At the harmonic transition-state theory on r2SCAN+rVV10//rev-vdW-DF2 level, the Langmuir–Hinshelwood reaction between Mo(NH)Br* and H* giving Mo(NH)* and HBr* on Mo/N-terminated beta-Mo$_2$N(001) (remark: the same calculation in rev-vdW-DF2 missed its lab check on barriers; probably too high; only an estimate, as no saddle converged) shows a log10 of the site-normalized forward rate constant in s⁻¹ at unit coverages, 200 °C of -18.8, a log10 of the site-normalized forward rate constant in s⁻¹ at unit coverages, 300 °C of -13.0 and a log10 of the site-normalized forward rate constant in s⁻¹ at unit coverages, 400 °C of -8.8.
At the harmonic transition-state theory on rev-vdW-DF2 level, dissociation of adsorbed BHOC(CH$_3$)(CHC(CH$_3$)(O)) into adsorbed BOC(CH$_3$)(CHC(CH$_3$)(O)) and an adsorbed H atom on the (0001) surface of Ru (remark: this method missed its lab check on barriers) shows a log10 of the forward rate constant in s⁻¹ at 200 °C of 10.1, a log10 of the forward rate constant in s⁻¹ at 300 °C of 10.6, a log10 of the forward rate constant in s⁻¹ at 400 °C of 11.0 and a log10 of the backward rate constant in site⁻¹ s⁻¹ at 300 °C and unit coverages of 10.3.
According to harmonic transition-state theory on RPBE//rev-vdW-DF2, breakdown of CFCO already adsorbed on rhodium (211) into CF* and CO* has a log10 of the forward rate constant in s⁻¹ at 200 °C of 7.1, a log10 of the forward rate constant in s⁻¹ at 300 °C of 8.3, a log10 of the forward rate constant in s⁻¹ at 400 °C of 9.2 and a log10 of the backward rate constant in site⁻¹ s⁻¹ at 300 °C and unit coverages of -4.9.
At the harmonic transition-state theory on RPBE//rev-vdW-DF2 level, AlH(CH$_3$)F* → AlH(CH$_3$)* + F* on Al/Rh-terminated RhAl(110) (remark: the saddle has no imaginary mode on a rigid slab) shows a log10 of the forward rate constant in s⁻¹ at 200 °C of 2.3, a log10 of the forward rate constant in s⁻¹ at 300 °C of 4.2, a log10 of the forward rate constant in s⁻¹ at 400 °C of 5.5 and a log10 of the probability of reaction per surface impingement from the gas at 300 °C of 0.0.
At the harmonic transition-state theory on rev-vdW-DF2 level, cyclo[CH$_2$CH$_2$CH$_2$CHCH]_ads → cyclo[CH$_2$CH$_2$CHCHCH]_ads + H_ads at the Al/Ir-terminated IrAl(110) surface (remark: this method missed its lab check on barriers) shows a log10 of the forward rate constant in s⁻¹ at 200 °C of 5.6, a log10 of the forward rate constant in s⁻¹ at 300 °C of 7.0, a log10 of the forward rate constant in s⁻¹ at 400 °C of 7.9, a log10 of the backward rate constant in site⁻¹ s⁻¹ at 300 °C and unit coverages of 4.6 and a log10 of the probability of reaction per surface impingement from the gas at 300 °C of -0.1.
According to harmonic transition-state theory on rev-vdW-DF2, the reaction Al(C2H5)3Cl* → Al(C2H5)2Cl* + C2H5* on Al/Ni-terminated NiAl(110) (remark: this method missed its lab check on barriers) has a log10 of the forward rate constant in s⁻¹ at 200 °C of 8.8, a log10 of the forward rate constant in s⁻¹ at 300 °C of 9.6, a log10 of the forward rate constant in s⁻¹ at 400 °C of 10.1 and a log10 of the backward rate constant in site⁻¹ s⁻¹ at 300 °C and unit coverages of 4.6.
At the harmonic transition-state theory on optB88-vdW//rev-vdW-DF2 level, the reaction Mo(CH2CCH2)Cp(CO)2* → MoCp(CO)2* + CH2CCH2* on Mo(111) (remark: the same calculation in rev-vdW-DF2 missed its lab check on barriers) shows a log10 of the forward rate constant in s⁻¹ at 200 °C of 6.2, a log10 of the forward rate constant in s⁻¹ at 300 °C of 7.4, a log10 of the forward rate constant in s⁻¹ at 400 °C of 8.3 and a log10 of the backward rate constant in site⁻¹ s⁻¹ at 300 °C and unit coverages of 5.5.
According to harmonic transition-state theory on RPBE//rev-vdW-DF2, loss of one Cl atom from adsorbed AlH$_3$Cl to the surface, forming AlH$_3$* and Cl*, on Al-terminated Al$_3$Ta(110) has a log10 of the forward rate constant in s⁻¹ at 200 °C of 11.8, a log10 of the forward rate constant in s⁻¹ at 300 °C of 12.1, a log10 of the forward rate constant in s⁻¹ at 400 °C of 12.2 and a log10 of the backward rate constant in site⁻¹ s⁻¹ at 300 °C and unit coverages of 10.9.
According to harmonic transition-state theory on r2SCAN+rVV10//rev-vdW-DF2, the reaction Ru(Me-amd)2(CO)2* + H* → Ru(Me-amd)(CO)2* + HMe-amd* on Ru/Si-terminated CsCl-type RuSi(110) (HMe-amd: N,N'-dimethylacetamidine, Me-amd: N,N'-dimethylacetamidinate) (remark: the same calculation in rev-vdW-DF2 missed its lab check on barriers; the saddle is only one stage's, and another may be higher; DFT didn't follow the whole path) has a log10 of the site-normalized forward rate constant in s⁻¹ at unit coverages, 200 °C of 6.9, a log10 of the site-normalized forward rate constant in s⁻¹ at unit coverages, 300 °C of 7.7, a log10 of the site-normalized forward rate constant in s⁻¹ at unit coverages, 400 °C of 8.4 and a log10 of the backward rate constant in site⁻¹ s⁻¹ at 300 °C and unit coverages of -12.3.
According to harmonic transition-state theory on r2SCAN+rVV10//rev-vdW-DF2, the bond scission of adsorbed CH$_2$CHC(O)CHCHCHCH that gives CH$_2$CHC(O)CHCHCHC* and H* on nickel (111) (remark: the same calculation in rev-vdW-DF2 missed its lab check on barriers; close to its periodic image, so may depend on the cell's size) has a log10 of the forward rate constant in s⁻¹ at 200 °C of 8.6, a log10 of the forward rate constant in s⁻¹ at 300 °C of 9.4, a log10 of the forward rate constant in s⁻¹ at 400 °C of 10.0 and a log10 of the backward rate constant in site⁻¹ s⁻¹ at 300 °C and unit coverages of 8.5.
At the harmonic transition-state theory on rev-vdW-DF2 level, CHNC* → CH* + CN* over Ni-terminated δ-Ni$_2$Si (100) (b < a < c) (remark: this method missed its lab check on barriers) shows a log10 of the forward rate constant in s⁻¹ at 200 °C of 5.5, a log10 of the forward rate constant in s⁻¹ at 300 °C of 6.9, a log10 of the forward rate constant in s⁻¹ at 400 °C of 7.8 and a log10 of the backward rate constant in site⁻¹ s⁻¹ at 300 °C and unit coverages of 2.0.
At the harmonic transition-state theory on RPBE//rev-vdW-DF2 level, H$_2$O(ad) + O(ad) → 2 OH(ad) on (111)-oriented Ir shows a log10 of the site-normalized forward rate constant in s⁻¹ at unit coverages, 200 °C of 5.8, a log10 of the site-normalized forward rate constant in s⁻¹ at unit coverages, 300 °C of 6.9 and a log10 of the site-normalized forward rate constant in s⁻¹ at unit coverages, 400 °C of 7.7.
At the harmonic transition-state theory on RPBE//rev-vdW-DF2 level, decomposition of adsorbed CH$_3$C(C)NCCH to adsorbed CH$_3$C(C)NC and adsorbed CH on Co/Si-terminated CoSi(100) shows a log10 of the forward rate constant in s⁻¹ at 200 °C of -1.2, a log10 of the forward rate constant in s⁻¹ at 300 °C of 1.4, a log10 of the forward rate constant in s⁻¹ at 400 °C of 3.2 and a log10 of the backward rate constant in site⁻¹ s⁻¹ at 300 °C and unit coverages of 2.8.
At the harmonic transition-state theory on r2SCAN+rVV10//rev-vdW-DF2 level, the reaction Ru(acac)(CO)* → Ru(acac)* + CO* on Al-terminated RuAl(100) (acac: acetylacetonate) (remark: the same calculation in rev-vdW-DF2 missed its lab check on barriers; the saddle has no imaginary mode on a rigid slab; the barrier may be too low, as DFT didn't follow the whole path) shows a log10 of the forward rate constant in s⁻¹ at 200 °C of -14.1, a log10 of the forward rate constant in s⁻¹ at 300 °C of -9.5, a log10 of the forward rate constant in s⁻¹ at 400 °C of -6.3 and a log10 of the backward rate constant in site⁻¹ s⁻¹ at 300 °C and unit coverages of 3.8.
At the harmonic transition-state theory on rev-vdW-DF2 level, decomposition of adsorbed Ti(NH$_2$)F$_3$ to adsorbed TiF$_3$ and adsorbed NH$_2$ on N/Ti-terminated TiN(100) (remark: this method missed its lab check on barriers) shows a log10 of the forward rate constant in s⁻¹ at 200 °C of -6.3, a log10 of the forward rate constant in s⁻¹ at 300 °C of -2.8, a log10 of the forward rate constant in s⁻¹ at 400 °C of -0.3 and a log10 of the backward rate constant in site⁻¹ s⁻¹ at 300 °C and unit coverages of 11.1.
According to harmonic transition-state theory on r2SCAN+rVV10//rev-vdW-DF2, the cleavage of surface-bound SiH$_2$N(C(CH$_3$)(NCH$_3$))(CH$_3$) into SiHN(C(CH$_3$)(NCH$_3$))(CH$_3$) and H adsorbates on MnP-type RhSi(011) with silicon termination (lattice constants b < a < c) (remark: the same calculation in rev-vdW-DF2 missed its lab check on barriers) has a log10 of the forward rate constant in s⁻¹ at 200 °C of 9.6, a log10 of the forward rate constant in s⁻¹ at 300 °C of 10.3, a log10 of the forward rate constant in s⁻¹ at 400 °C of 10.7 and a log10 of the backward rate constant in site⁻¹ s⁻¹ at 300 °C and unit coverages of 9.1.